First-principles data

compound	system	functional	remark	thermodynamic threshold energy at 0 K [eV]
gas-phase dissociative ionization e⁻ + SiMe3Et → SiMe3⁺ + C2H5 + 2 e⁻	-	r2SCAN-D4//ωB97X-D3(BJ)	not checked against measurements	9.70
gas-phase dissociative ionization e⁻ + Al(acac)3 → Al(acac)2 + acac⁺ (rearranged) + 2 e⁻	acac: acetylacetonato	PBE0-D3(BJ)//ωB97X-D3(BJ)	not checked against measurements	12.67
gas-phase dissociative ionization e⁻ + TMDSO → CH3SiHOSiH(CH3)2 + CH3⁺ + 2 e⁻	parent molecule: 1,1,3,3-tetramethyldisiloxane	B2GP-PLYP-D3(BJ)//ωB97X-D3(BJ)	not checked against measurements	13.65
gas-phase dissociative electron attachment e⁻ + ZrMeCl3 → ZrMeCl2 + Cl⁻	-	PBE0-D3(BJ)//ωB97X-D3(BJ)	not checked against measurements	1.56
gas-phase dissociative ionization e⁻ + HfCl2(OiPr) → HfCl(OiPr) + Cl⁺ + 2 e⁻	-	PBE0-D3(BJ)//ωB97X-D3(BJ)	not checked against measurements; the spin-orbit correction may lower a closed shell slightly too much	18.25
the gas-phase dissociative electron attachment e⁻ + SiMe3(Me-amd) → SiMe2(Me-amd)⁻ (rearranged) + CH3	Me-amd: N,N'-dimethylacetamidinato	B2GP-PLYP-D3(BJ)//ωB97X-D3(BJ)	not checked against measurements	2.75
GaH(NH$_2$)⁺ + NH$_2$ + 2e⁻ channel in electron ionization of gas-phase GaH(NH$_2$)$_2$	-	B2GP-PLYP-D3(BJ)//ωB97X-D3(BJ)	not checked against measurements	10.63
the gas-phase dissociative electron attachment e⁻ + RuI3 → RuI2⁻ + I	-	CCSD(T)//ωB97X-D3(BJ)	not checked against measurements	-1.35